Computed values

r2SCAN ΔSCF gives a Zn atom (with a share of the trapped electrons; neighbours O at 1.92, 1.93 and 2.37 Å; nearest metal Ga at 2.41 Å; 1.9 Å from the defect) at an O vacancy (charge 0; the missing O was bonded to 2 Ga and 1 Zn; nearest metals Ga at 1.7 Å, Ga at 1.8 Å, Zn at 1.9 Å, Zn at 2.9 Å and Zn at 3.6 Å) in low-density amorphous InGaZnO₄ (5.24 g/cm³) (remark: not checked against measurements; a learned potential made the glass) a core-level Zn 2p binding-energy shift (relative to its element's mean in the defect-free film) of -0.18 eV.